formula  space group  case  functional  EA [eV]
HgSbP  P3m1  (11-20) surface, 3.8 Å film  EV93  3.56